Relaxed structures from a DFT study of these cases:
- the reaction Pd* + Cl* + C2H6(g) → Pd(C2H5)* + HCl(g) at a top Pd atom (originally bonded to 4 Cl) on α-PdCl2(110)
- the reaction Pd(C2H5)* + Cl* → Pd vacancy + PdCl(C2H5)(g) at a top Pd atom (originally bonded to 4 Cl) on α-PdCl2(110)
- the reaction Pd* + 2 Cl* → Pd vacancy + PdCl2(g) at a top Pd atom (originally bonded to 4 Cl) on α-PdCl2(110)
- the reaction Pd* + 2 Cl* + C2H6(g) → Pd vacancy + PdCl(C2H5)(g) + HCl(g) at a top Pd atom (originally bonded to 4 Cl) on α-PdCl2(110)
- the vacancy left by removing a top Pd atom (originally bonded to 4 Cl) and 2 Cl on α-PdCl2(110)
- the etch reaction PdCl2(s) + C2H6(g) → PdCl(C2H5)(g) + HCl(g) of bulk PdCl2 (Pnnm)
- a top Pd atom (originally bonded to 4 Cl) carrying 1 C2H5 (the surface has 1 Cl fewer) on α-PdCl2(110)

They can include metastable forms and reference structures, such as a clean host or a free molecule. Learned potentials proposed many of the starting structures, and made any amorphous part.

A slab (2 C, 47 Cl, 5 H and 24 Pd atoms), relaxed in r2SCAN+rVV10 with the first 20 atoms held:
78
Lattice="13.2985 0 0 6.4494 11.6299 0 0 0 30" pbc="T T F"
Cl 9.604 1.729 6
Cl 7.892 4.637 6
Cl 6.179 7.544 6
Cl 17.766 10.452 6
Cl 6.134 1.641 6.928
Cl 4.422 4.548 6.93
Cl 16.008 7.456 6.928
Cl 14.296 10.364 6.93
Pd 11.44 0.853 7.105
Pd 3.921 2.296 7.088
Pd 9.727 3.76 7.105
Pd 15.507 5.203 7.088
Pd 8.015 6.668 7.105
Pd 13.795 8.111 7.088
Pd 6.303 9.575 7.104
Pd 12.083 11.018 7.088
Cl 3.413 0.039 7.16
Cl 1.701 2.946 7.162
Cl 13.287 5.854 7.16
Cl 11.575 8.761 7.162
Cl 11.593 2.902 8.164
Cl 9.892 5.814 8.15
Cl 8.168 8.715 8.165
Cl 6.466 11.628 8.151
Cl 8.527 1.088 9.526
Cl 6.852 4.025 9.476
Cl 5.105 6.902 9.534
Cl 16.721 9.835 9.485
Cl 5.109 1.038 10.447
Cl 3.39 3.945 10.394
Cl 13.268 9.754 10.442
Cl 14.977 6.853 10.47
Pd 10.407 0.239 10.579
Pd 2.891 1.692 10.572
Pd 8.696 3.147 10.567
Pd 14.477 4.596 10.602
Pd 6.984 6.056 10.582
Pd 12.761 7.502 10.601
Pd 5.268 8.962 10.581
Pd 11.054 10.414 10.583
Cl 13.972 2.342 10.686
Cl 10.545 8.161 10.715
Cl 8.84 11.066 10.726
Cl 12.259 5.247 10.771
Cl 8.879 5.203 11.621
Cl 18.735 11.019 11.628
Cl 10.541 2.283 11.668
Cl 7.108 8.09 11.682
Cl 5.846 3.411 12.888
Cl 15.696 9.233 12.917
Cl 7.462 0.452 13.012
Cl 4.022 6.269 13.011
H 11.106 5.337 13.742
Cl 2.495 3.329 13.872
Cl 4.093 0.456 14.016
Pd 1.872 1.131 14.045
Pd 7.636 2.515 14.032
Pd 5.918 5.425 14.021
Cl 13.941 6.354 14.02
Pd 11.725 6.948 14.015
Pd 17.505 8.331 14.036
Cl 12.24 9.181 14.04
Pd 15.802 11.243 14.041
H 10.924 3.745 14.062
Pd 13.46 4.075 14.082
Pd 10.016 9.846 14.086
Cl 12.967 1.796 14.199
Cl 9.501 7.584 14.21
Cl 7.809 10.496 14.253
C 11.553 4.544 14.479
Cl 7.783 4.565 15.095
Cl 17.656 10.374 15.117
Cl 9.394 1.6 15.237
Cl 5.974 7.41 15.212
C 11.31 4.731 15.959
H 10.295 5.088 16.159
H 12.012 5.427 16.42
H 11.427 3.763 16.454

A slab (2 C, 47 Cl, 5 H and 24 Pd atoms), relaxed in r2SCAN+rVV10 with the first 20 atoms held:
78
Lattice="13.2985 0 0 6.4494 11.6299 0 0 0 30" pbc="T T F"
Cl 9.604 1.729 6
Cl 7.892 4.637 6
Cl 6.179 7.544 6
Cl 17.766 10.452 6
Cl 6.134 1.641 6.928
Cl 4.422 4.548 6.93
Cl 16.008 7.456 6.928
Cl 14.296 10.364 6.93
Pd 11.44 0.853 7.105
Pd 3.921 2.296 7.088
Pd 9.727 3.76 7.105
Pd 15.507 5.203 7.088
Pd 8.015 6.668 7.105
Pd 13.795 8.111 7.088
Pd 6.303 9.575 7.104
Pd 12.083 11.018 7.088
Cl 3.413 0.039 7.16
Cl 1.701 2.946 7.162
Cl 13.287 5.854 7.16
Cl 11.575 8.761 7.162
Cl 11.604 2.908 8.15
Cl 9.882 5.808 8.164
Cl 8.178 8.722 8.15
Cl 6.456 11.623 8.165
Cl 8.567 1.115 9.476
Cl 6.81 4.003 9.527
Cl 5.135 6.928 9.485
Cl 16.684 9.821 9.535
Cl 5.109 1.039 10.449
Cl 3.389 3.949 10.44
Cl 13.266 9.756 10.393
Cl 14.979 6.85 10.473
Pd 10.407 0.245 10.582
Pd 2.893 1.691 10.583
Pd 8.693 3.153 10.567
Pd 14.472 4.597 10.601
Pd 6.979 6.06 10.578
Pd 12.763 7.507 10.602
Pd 5.267 8.965 10.58
Pd 11.054 10.413 10.573
Cl 13.974 2.339 10.713
Cl 10.547 8.158 10.683
Cl 8.839 11.07 10.728
Cl 12.257 5.251 10.772
Cl 10.58 2.317 11.619
Cl 7.148 8.115 11.627
Cl 8.832 5.185 11.668
Cl 18.695 10.997 11.682
Cl 7.544 0.535 12.887
Cl 4.113 6.325 12.917
Cl 5.737 3.381 13.013
Cl 15.605 9.183 13.013
H 11.777 4.201 13.744
Cl 12.293 9.272 13.869
Cl 4.107 0.434 14.02
Pd 7.627 2.534 14.032
Cl 2.391 3.327 14.036
Pd 13.486 3.96 14.016
Pd 5.922 5.443 14.041
Cl 14.042 6.186 14.025
Pd 17.5 8.344 14.036
Pd 10.069 9.795 14.046
Pd 15.788 11.251 14.021
Pd 1.893 1.06 14.086
H 10.297 4.811 14.066
Pd 11.815 6.87 14.083
Cl 12.964 1.706 14.207
Cl 9.582 7.544 14.195
Cl 7.841 10.445 14.257
C 11.301 4.975 14.482
Cl 9.493 1.67 15.093
Cl 6.061 7.486 15.116
Cl 7.678 4.514 15.239
Cl 17.55 10.337 15.213
C 11.349 4.674 15.962
H 11.17 3.613 16.163
H 12.298 4.952 16.421
H 10.559 5.245 16.457

A slab (2 C, 47 Cl, 5 H and 24 Pd atoms), relaxed in r2SCAN+rVV10 with the first 20 atoms held:
78
Lattice="13.2985 0 0 6.4494 11.6299 0 0 0 30" pbc="T T F"
Cl 9.604 1.729 6
Cl 7.892 4.637 6
Cl 6.179 7.544 6
Cl 17.766 10.452 6
Cl 6.134 1.641 6.928
Cl 4.422 4.548 6.93
Cl 16.008 7.456 6.928
Cl 14.296 10.364 6.93
Pd 11.44 0.853 7.105
Pd 3.921 2.296 7.088
Pd 9.727 3.76 7.105
Pd 15.507 5.203 7.088
Pd 8.015 6.668 7.105
Pd 13.795 8.111 7.088
Pd 6.303 9.575 7.104
Pd 12.083 11.018 7.088
Cl 3.413 0.039 7.16
Cl 1.701 2.946 7.162
Cl 13.287 5.854 7.16
Cl 11.575 8.761 7.162
Cl 0.018 0.001 8.15
Cl 11.594 2.9 8.164
Cl 9.89 5.814 8.15
Cl 8.168 8.715 8.165
Cl 8.521 1.095 9.527
Cl 6.848 4.02 9.484
Cl 5.098 6.912 9.535
Cl 16.73 9.837 9.475
Cl 5.1 1.04 10.436
Cl 14.978 6.848 10.39
Cl 3.393 3.942 10.477
Cl 13.27 9.761 10.451
Pd 10.405 0.245 10.568
Pd 2.885 1.689 10.601
Pd 8.691 3.151 10.579
Pd 14.475 4.599 10.602
Pd 6.979 6.056 10.581
Pd 12.765 7.505 10.572
Pd 5.27 8.966 10.582
Pd 11.054 10.413 10.581
Cl 12.259 5.25 10.681
Cl 10.551 8.162 10.73
Cl 8.836 11.061 10.709
Cl 13.969 2.343 10.777
Cl 8.861 5.207 11.627
Cl 18.742 11.038 11.619
Cl 10.542 2.275 11.671
Cl 7.108 8.087 11.682
Cl 5.825 3.415 12.916
Cl 15.705 9.255 12.886
Cl 7.448 0.471 13.015
Cl 4.017 6.273 13.015
H 13.49 1.294 13.748
Cl 14.004 6.361 13.866
Cl 4.103 0.417 14.028
Pd 1.9 1.049 14.017
Pd 7.633 2.532 14.042
Cl 2.454 3.276 14.036
Pd 5.912 5.434 14.037
Pd 11.78 6.883 14.046
Pd 17.5 8.341 14.022
Cl 12.268 9.153 14.02
Pd 15.787 11.254 14.033
H 12.007 1.899 14.081
Pd 13.525 3.959 14.088
Pd 10.054 9.78 14.084
Cl 11.293 4.633 14.196
Cl 7.825 10.424 14.199
Cl 9.552 7.535 14.26
C 13.014 2.065 14.491
Cl 7.772 4.576 15.116
Cl 17.654 10.39 15.094
Cl 9.388 1.603 15.242
Cl 5.962 7.426 15.215
C 13.069 1.761 15.97
H 12.893 0.699 16.169
H 14.02 2.038 16.426
H 12.281 2.329 16.47

A slab (2 C, 47 Cl, 5 H and 24 Pd atoms), relaxed in r2SCAN+rVV10 with the first 20 atoms held:
78
Lattice="13.2985 0 0 6.4494 11.6299 0 0 0 30" pbc="T T F"
Cl 9.604 1.729 6
Cl 7.892 4.637 6
Cl 6.179 7.544 6
Cl 17.766 10.452 6
Cl 6.134 1.641 6.928
Cl 4.422 4.548 6.93
Cl 16.008 7.456 6.928
Cl 14.296 10.364 6.93
Pd 11.44 0.853 7.105
Pd 3.921 2.296 7.088
Pd 9.727 3.76 7.105
Pd 15.507 5.203 7.088
Pd 8.015 6.668 7.105
Pd 13.795 8.111 7.088
Pd 6.303 9.575 7.104
Pd 12.083 11.018 7.088
Cl 3.413 0.039 7.16
Cl 1.701 2.946 7.162
Cl 13.287 5.854 7.16
Cl 11.575 8.761 7.162
Cl 11.604 2.908 8.15
Cl 9.882 5.807 8.164
Cl 8.178 8.722 8.15
Cl 6.455 11.622 8.166
Cl 8.568 1.114 9.475
Cl 6.809 4.002 9.527
Cl 5.137 6.927 9.483
Cl 16.684 9.819 9.535
Cl 5.109 1.038 10.448
Cl 3.388 3.947 10.438
Cl 13.266 9.755 10.393
Cl 14.979 6.848 10.474
Pd 10.406 0.243 10.583
Pd 2.893 1.69 10.581
Pd 8.693 3.152 10.568
Pd 14.472 4.595 10.6
Pd 6.979 6.058 10.579
Pd 12.762 7.505 10.602
Pd 5.266 8.963 10.581
Pd 11.053 10.411 10.572
Cl 13.973 2.337 10.713
Cl 10.546 8.157 10.686
Cl 8.838 11.068 10.727
Cl 12.257 5.25 10.776
Cl 10.58 2.315 11.619
Cl 7.149 8.114 11.626
Cl 8.831 5.183 11.671
Cl 18.694 10.995 11.682
Cl 7.543 0.531 12.887
Cl 4.112 6.321 12.916
Cl 5.735 3.377 13.015
Cl 15.603 9.178 13.014
H 11.777 4.2 13.748
Cl 12.291 9.269 13.872
Cl 4.105 0.43 14.015
Pd 7.625 2.53 14.033
Cl 2.39 3.324 14.031
Pd 13.485 3.955 14.018
Pd 5.921 5.439 14.041
Cl 14.039 6.182 14.033
Pd 17.498 8.341 14.036
Pd 10.067 9.791 14.048
Pd 15.787 11.247 14.022
Pd 1.891 1.057 14.084
H 10.295 4.807 14.077
Pd 11.813 6.867 14.091
Cl 12.961 1.702 14.205
Cl 9.581 7.54 14.202
Cl 7.838 10.442 14.255
C 11.301 4.972 14.49
Cl 9.49 1.665 15.095
Cl 6.059 7.482 15.117
Cl 7.674 4.509 15.242
Cl 17.546 10.331 15.216
C 11.353 4.667 15.97
H 11.176 3.605 16.168
H 12.302 4.945 16.429
H 10.563 5.235 16.468

A molecule (2 C, 1 Cl, 5 H and 1 Pd atoms), relaxed in r2SCAN+rVV10:
9
pbc="F F F"
Pd -0.506 1.315 -0.223
Cl -2.493 2.236 0.122
C -0.414 -0.584 0.296
C 0.97 -0.391 -0.186
H -1.087 -1.181 -0.312
H -0.571 -0.698 1.364
H 1.133 0.724 -0.555
H 1.228 -0.949 -1.083
H 1.74 -0.472 0.578
